Simulation summary

r2SCAN+U gives orthorhombic La2CoO4 in Cmce a density of 6.83 g/cm³ and an energy above competing phases of 13 meV/atom.
r2SCAN predicts that SbB2O2F5 in P-1 has a density of 3.33 g/cm³, an energy above competing phases of 16 meV/atom and a cohesive energy of 5.13 eV/atom.
r2SCAN+rVV10 gives trigonal Cu3WSe5 in P-3 a density of 6.90 g/cm³, an energy above competing phases of 37 meV/atom, a cohesive energy of 4.11 eV/atom and a states at Fermi level of 0.33 per eV per atom.
r2SCAN gives TaNi3CuZn2Ga in P4/nmm a density of 10.27 g/cm³, a cohesive energy of 4.22 eV/atom and a states at Fermi level of 0.392 per eV per atom.
r2SCAN+rVV10 predicts that monoclinic ordered Ge0.4Si0.6Se in C2 has a density of 4.12 g/cm³, an energy above competing phases of 133 meV/atom, a cohesive energy of 3.85 eV/atom and a states at Fermi level of 0.06 per eV per atom.
r2SCAN+U+rVV10 predicts that monoclinic Bi2CuCoO6 in P2_1/m has a density of 8.04 g/cm³ and an energy above competing phases of 39 meV/atom.
r2SCAN+rVV10 predicts that tetragonal BF3 in P4_12_12 has a density of 2.23 g/cm³, an energy above competing phases of -1084 meV/atom and a cohesive energy of 5.21 eV/atom. When BF3 (phase not stated) is measured, the density is 1.87 g/cm³ (143 K, solid, relative density).
r2SCAN gives orthorhombic Cu7O3 in Cmce a density of 6.60 g/cm³, an energy above competing phases of 51 meV/atom and a cohesive energy of 3.99 eV/atom.
r2SCAN+rVV10 gives triclinic SiS3 in P1 (spin-paired calculation) a density of 1.97 g/cm³ and a cohesive energy of 4.06 eV/atom.
r2SCAN+rVV10 predicts that monoclinic PtMoTe4 in P2_1/m has a density of 8.56 g/cm³, a cohesive energy of 4.01 eV/atom and a states at Fermi level of 0.286 per eV per atom.
r2SCAN+U gives Fe17O24 in Pm a density of 4.94 g/cm³, an energy above competing phases of 44 meV/atom and a states at Fermi level of 0.08 per eV per atom.
r2SCAN gives MoO in P-1 a density of 7.91 g/cm³, an energy above competing phases of 72 meV/atom and a cohesive energy of 5.75 eV/atom.
r2SCAN+rVV10 gives monoclinic Mn3InGaAs4 in Pm a density of 6.15 g/cm³, an energy above competing phases of 45 meV/atom, a cohesive energy of 3.51 eV/atom and a states at Fermi level of 0.32 per eV per atom.
r2SCAN predicts that Fe2CoSi in P4/nmm has a density of 7.57 g/cm³, an energy above competing phases of 2 meV/atom, a cohesive energy of 5.01 eV/atom and a states at Fermi level of 0.55 per eV per atom.
r2SCAN gives monoclinic Pd7In5 in C2/m a density of 10.75 g/cm³, an energy above competing phases of 32 meV/atom, a cohesive energy of 3.95 eV/atom and a states at Fermi level of 0.37 per eV per atom.
r2SCAN+rVV10 predicts that Sb2SiSe5 in C2/m has a density of 5.00 g/cm³, an energy above competing phases of 28 meV/atom and a cohesive energy of 3.33 eV/atom.
r2SCAN gives hexagonal ZrO in P6_3/mcm (spin-paired calculation) a density of 6.97 g/cm³, a cohesive energy of 7.05 eV/atom and a states at Fermi level of 0.286 per eV per atom.
r2SCAN+rVV10 gives orthorhombic La2Mg2Te5 in Pmc2_1 a density of 5.26 g/cm³, an energy above competing phases of 31 meV/atom and a cohesive energy of 4.21 eV/atom.
r2SCAN gives hexagonal LaY2Bi2SeF in P6_3/mmc a density of 7.26 g/cm³, a cohesive energy of 4.84 eV/atom and a states at Fermi level of 0.083 per eV per atom.
r2SCAN+rVV10 predicts that YSnVS5 in C2/m has a density of 4.29 g/cm³, an energy above competing phases of 88 meV/atom, a cohesive energy of 4.77 eV/atom and a states at Fermi level of 0.06 per eV per atom.
r2SCAN+rVV10 predicts that monoclinic Y3S5 in P2_1 has a density of 4.20 g/cm³, an energy above competing phases of 23 meV/atom and a cohesive energy of 5.81 eV/atom.
r2SCAN predicts that tetragonal Hf2Ti3Co2Pd13 in P4/mmm has a density of 11.27 g/cm³, an energy above competing phases of 59 meV/atom, a cohesive energy of 5.10 eV/atom and a states at Fermi level of 0.18 per eV per atom.
r2SCAN gives rhombohedral CuAl3O6 in R-3 a density of 4.58 g/cm³, an energy above competing phases of 26 meV/atom and a cohesive energy of 5.78 eV/atom.
r2SCAN predicts that tetragonal K2ReCl2F4 in I4/mmm has a density of 3.04 g/cm³, an energy above competing phases of 60 meV/atom and a cohesive energy of 4.02 eV/atom.
r2SCAN+rVV10 predicts that triclinic Y2MoO7 in P-1 has a density of 4.83 g/cm³, an energy above competing phases of 53 meV/atom and a cohesive energy of 6.35 eV/atom.
r2SCAN gives rhombohedral Zn3N2 in R-3m (spin-paired calculation) a density of 5.75 g/cm³ and a cohesive energy of 2.82 eV/atom. In the lab, Zn3N2 (cubic D5_3 type, Ia-3) shows a density of 6.22 g/cm³.
r2SCAN predicts that rhombohedral Mg2Al2O5 in R-3m has a density of 3.17 g/cm³, an energy above competing phases of 141 meV/atom and a cohesive energy of 5.81 eV/atom.
r2SCAN gives orthorhombic TiWN2 in Imm2 a density of 10.98 g/cm³ and a cohesive energy of 6.71 eV/atom.
r2SCANh gives Ba3Sm4O9 in R3 a density of 6.62 g/cm³ and an energy above competing phases of 42 meV/atom.
r2SCAN+rVV10 predicts that monoclinic ScSbSe2 in C2/m has a density of 4.95 g/cm³, an energy above competing phases of 71 meV/atom and a cohesive energy of 4.33 eV/atom.
r2SCAN+rVV10 gives orthorhombic PNO5 in Pmna a density of 2.24 g/cm³, an energy above competing phases of 79 meV/atom and a cohesive energy of 4.33 eV/atom.
r2SCAN gives orthorhombic TiIr3O8 in Immm a density of 9.81 g/cm³, a cohesive energy of 5.57 eV/atom and a states at Fermi level of 0.364 per eV per atom.